Computed values

With DFT-HSE06, we obtain for rhombohedral AgAsSe2 (R-3m, rhombohedral) a high-frequency dielectric constant of 23.45, a frequency of the softest optical mode at the Brillouin-zone center of -71 cm-1 and a max. Gamma-point phonon frequency (incl. LO/TO splitting) of 223 cm-1.

Calculations on Sc(CN2)F (Pmmm) with DFT-r2SCAN yield a high-frequency dielectric constant of 3.61, a frequency of the softest optical mode at the Brillouin-zone center of 161 cm-1 and a max. Gamma-point phonon frequency (incl. LO/TO splitting) of 2272 cm-1.

Calculations on K8Li6Be6GeF30 (Pm-3) with DFT-r2SCAN yield a high-frequency dielectric constant of 1.69.

Calculations on tetragonal Mg6SbPN2 (P4/mmm, tetragonal) with DFT-r2SCAN yield a high-frequency dielectric constant of 9.08, a frequency of the softest optical mode at the Brillouin-zone center of 130 cm-1, a max. Gamma-point phonon frequency (incl. LO/TO splitting) of 615 cm-1 and an average frequency ω_avg of the polar lattice vibrations of 152 cm-1.

Calculations on rhombohedral TlScTe2 (R-3m, rhombohedral) with DFT-r2SCAN yield a high-frequency dielectric constant of 10.98.

Calculations on trigonal Tl2TiF6 (P-3m1, trigonal) with DFT-r2SCAN yield a high-frequency dielectric constant of 3.11, a frequency of the softest optical mode at the Brillouin-zone center of 37 cm-1, a max. Gamma-point phonon frequency (incl. LO/TO splitting) of 642 cm-1 and an average frequency ω_avg of the polar lattice vibrations of 56 cm-1.

Calculations on orthorhombic Ca2CdP2 (Cmc2_1, orthorhombic) with DFT-r2SCAN yield a high-frequency dielectric constant of 8.35.

Calculations on ScCl2F (Immm) with DFT-r2SCAN yield a high-frequency dielectric constant of 2.92, a lowest optical phonon frequency of 104 cm-1, a max. Gamma-point phonon frequency (incl. LO/TO splitting) of 592 cm-1, a largest principal refractive index of 1.85 and a maximum principal value of the scandium Born effective charge tensor of 4.56 e.

With DFT-HSE06, we obtain for orthorhombic Ba2SrF6 (Immm, orthorhombic) a high-frequency dielectric constant of 2.17, a lowest optical phonon frequency of 83 cm-1 and a frequency of the highest phonon mode of 352 cm-1.

Calculations on tetragonal LiClO2 (lithium chlorite) (P4_2/ncm, tetragonal) with DFT-r2SCAN yield a high-frequency dielectric constant of 2.58.

Calculations on double perovskite Cs2NaBiF6 with DFT-r2SCAN yield a high-frequency dielectric constant of 2.40, a frequency of the softest optical mode at the Brillouin-zone center of 64 cm-1 and a max. Gamma-point phonon frequency (incl. LO/TO splitting) of 452 cm-1.

With DFT-r2SCAN, we obtain for triclinic Ca8Si19O40F12 (P1, triclinic) a high-frequency dielectric constant of 2.29, a frequency of the softest optical mode at the Brillouin-zone center of 23 cm-1 and a max. Gamma-point phonon frequency (incl. LO/TO splitting) of 1236 cm-1.